{"compound": "aqueous cleavage of the Sn-O bond of Sn(CH3)(OH)2-OSn(OH)2CH3 (a cluster model of a tin-oxo resist) by acetic acid", "system": "3 added explicit waters, c(etchant) = 1 mol/L, via initial addition of the new group to the metal", "method": "ωB97M-V/SMD//B3LYP-D4", "remark": "this method missed its lab check; includes the metal's uptake of water; the metal may hold too few waters; forms with a further bridge, which can be much lower, were left out", "free energy of the pre-reaction complex with respect to the isolated reactants at 25 °C [kJ mol⁻¹]": -27.3, "G_rel of the intermediate after coordination of a new non-water ligand to the metal and before bond cleavage (25 °C, reference: separated reactants) [kJ mol⁻¹]": -41.4}
{"compound": "Ge–O bond cleavage in GeH(SiH3)2-OH (a cluster model of SiGe) by HF together with H3O⁺ in aqueous solution", "system": "3 additional explicit water molecules, 1 M preassociated etchant, associative pathway", "method": "LC-ωPBE-D3(BJ)/SMD//B3LYP-D4", "remark": "this method missed its lab check; a structure keeps a stray imaginary mode", "free energy of the pre-reaction complex with respect to the isolated reactants at 25 °C [kJ mol⁻¹]": 5.6}
{"compound": "the aqueous cleavage of the Si-O bond of Si(OH)2-O in the ring Si(OH)2O(SiH2O)4 (a cluster model of SiO2) by water (helped by NH3)", "system": "3 further explicit waters, etchant at 1 mol/L, associative path", "method": "ωB97M-V/C-PCM//B3LYP-D4", "remark": "this method missed its lab check", "free energy of the pre-reaction complex with respect to the isolated reactants at 25 °C [kJ mol⁻¹]": 13.0, "G(TS1) − G(separated reactants) for Si–O bond formation with H transfer at 25 °C [kJ mol⁻¹]": 56.7, "ΔG of the adduct intermediate with respect to the separate reactants at 25 °C [kJ mol⁻¹]": 42.2, "free energy of the second transition state (Si–O bond breaking) relative to the isolated reactants at 25 °C [kJ mol⁻¹]": 60.1, "free energy of the product complex with respect to the isolated reactants at 25 °C [kJ mol⁻¹]": 23.7}
{"compound": "the aqueous cleavage of the Si-N bond of Si(OH)3-NHSiH3 (a cluster model of silicon nitride) by water (helped by H2SO4)", "system": "3 further explicit waters, etchant at 1 mol/L, its parts already together, associative path", "method": "LC-ωPBE-D3(BJ)/SMD//B3LYP-D4", "remark": "this method missed its lab check", "free energy of the pre-reaction complex with respect to the isolated reactants at 25 °C [kJ mol⁻¹]": 5.0}
{"compound": "HO2⁻-mediated cleavage of the Si-N bond of the silicon nitride cluster model Si(NH2)(OH)2-NH2 in water, the O-O bond of HO2⁻ staying intact", "system": "3 extra explicit H2O, [etchant] = 1 M, associative pathway", "method": "ωB97M-V/SMD//B3LYP-D4", "remark": "this method missed its lab check", "free energy of the pre-reaction complex with respect to the isolated reactants at 25 °C [kJ mol⁻¹]": 12.8, "free energy of the Si–O bond-forming transition state TS1 relative to the isolated reactants at 25 °C [kJ mol⁻¹]": 31.2, "Gibbs free energy of the first intermediate (adduct) relative to the separated reactants at 25 °C [kJ mol⁻¹]": 15.7, "TS2 free energy vs. free reactants (2 H transfers, 25 °C) [kJ mol⁻¹]": 32.9, "G(INT2, adduct) − G(separated reactants) at 25 °C [kJ mol⁻¹]": -1.4, "TS3 free energy vs. free reactants (Si-N bond rupture, 25 °C) [kJ mol⁻¹]": 8.7}
{"compound": "the aqueous oxidation of the Si-Si bond of SiH-Si at a corner of a ten-atom cage cut from silicon and capped with H, as on a (111) face (a cluster model of silicon) by H2O2 with F⁻", "system": "3 further explicit waters, etchant at 1 mol/L, its parts already together, multistep oxidation", "method": "ωB97M-V/SMD//B3LYP-D4", "remark": "this method missed its lab check", "free energy of the pre-reaction complex with respect to the isolated reactants at 25 °C [kJ mol⁻¹]": 27.2, "G_rel of the 1st TS (Si–O formation with 2-fold H transfer, 25 °C, separated reactants as reference) [kJ mol⁻¹]": 77.6, "ΔG (separated reactants → intermediate, bond uncleaved, T = 25 °C) [kJ mol⁻¹]": 71.5, "Gibbs free energy of TS2 (Si–O bond formation, Si–Si and O–O bond cleavage, 4 H transfers) relative to the separated reactants at 25 °C [kJ mol⁻¹]": 103.1, "free energy of the product complex with respect to the isolated reactants at 25 °C [kJ mol⁻¹]": -434.5}
{"compound": "reaction of the F⁻ anion with SiH2(GeH3)–GeH3 (model compound for SiGe) that cleaves the Si–Ge linkage in water", "system": "no added explicit waters, c(etchant) = 1 mol dm⁻³, via an associative pathway", "method": "r2SCAN-D4/SMD//B3LYP-D4", "remark": "this method missed its lab check; with so few waters the separated reactants lie too high, so the etchant seems too reactive", "free energy of the pre-reaction complex with respect to the isolated reactants at 25 °C [kJ mol⁻¹]": 14.7, "ΔG of the adduct intermediate with respect to the separate reactants at 25 °C [kJ mol⁻¹]": -41.2, "free energy of the product complex with respect to the isolated reactants at 25 °C [kJ mol⁻¹]": -18.8}
{"compound": "OH⁻-mediated Ge–Si bond breaking with N(CH3)4⁺ participation in the SiGe model compound GeH(OH)2-SiH3 in water", "system": "3 additional explicit water molecules, 1 M preassociated etchant, associative pathway", "method": "r2SCAN-D4/SMD//B3LYP-D4", "remark": "this method missed its lab check", "free energy of the pre-reaction complex with respect to the isolated reactants at 25 °C [kJ mol⁻¹]": -3.9, "G_rel of the 1st TS (Ge–O formation with 2-fold H transfer, 25 °C, separated reactants as reference) [kJ mol⁻¹]": 22.6, "Gibbs free energy of the first intermediate (adduct) relative to the separated reactants at 25 °C [kJ mol⁻¹]": 8.3, "free energy of the second transition state (Ge–Si bond breaking) relative to the isolated reactants at 25 °C [kJ mol⁻¹]": 74.3, "free energy of intermediate 2, with the bond cleaved and a new group on the centre, relative to the isolated reactants at 25 °C [kJ mol⁻¹]": 66.3, "ΔG‡ for H transfer via TS3 measured from the separated reactants at 25 °C [kJ mol⁻¹]": 59.1}